aluminum-doped 4H-SiC with a doping concentration of 10^19 cm⁻³, annealed at 1200 °C after growth at 1800 °C, an anion share of 0.5 and a hydrogen pressure of 10^−1 bar was studied in r2SCAN (remark: hydrogen from H2 or its compound with the anion, whichever gives it the lower chemical potential), where its common logarithm of the number of holes per cubic centimeter equals 18.25, its acceptor level EA equals 0.160 eV, its log10 of the compensating charge concentration in cm⁻³ equals 13.34 and its thermodynamic supersaturation equals -0.957 eV.